First-principles data

Q: What does HSE06 on r²SCAN geometries give for a Zn atom (bonded to 4 O at 1.96 to 2.05 Å) in gallium zinc oxide (amorphous, 1 Ga per 1 Zn) (quenched sample no. 5, free of defects) (remark: such values missed their lab check; a learned potential made the glass)?
A: The electric quadrupole interaction constant C_Q(⁶⁷Zn) is -13.2 MHz.

Task: estimate the LAK on r²SCAN geometries result for a Zn atom (bonded to 4 O; 2.55 Å from the defect) at interstitial H (charge +1; as a hydroxyl; nearest metals Zn at 2.5 Å, Zn at 2.6 Å, Zn at 2.6 Å, Zn at 2.7 Å and Zn at 2.7 Å) in amorphous Ga-Zn oxide (Ga:Zn = 1:5) (remark: such values missed their lab check; a learned potential made the glass; includes a lasting rearrangement of the glass).
Answer: electric quadrupole interaction constant C_Q(⁶⁷Zn) 37.5 MHz